{"formula": "Co(CO)4 adsorbed on Al/Co-terminated CoAl(110) precovered with 4.4 CH3 per nm²", "case": "0.91 nm² cell", "xc": "rev-vdW-DF2", "remark": "the layer rearranges into a higher form than its reference, and a lower one may exist; a pose with a barely broken bond is lower; an adsorbed state may be short-lived; it may split as it lands", "shortest bond from adsorbate Co to surface Co [Å]": 2.48, "minimum bond length from adsorbed-species cobalt to surface aluminum [Å]": 2.69, "minimum bond length from adsorbed-species carbon to surface cobalt [Å]": 1.82, "longest cobalt-carbon bond length in the adsorbate [Å]": 2.00, "longest carbon-oxygen bond length in the adsorbate [Å]": 1.19}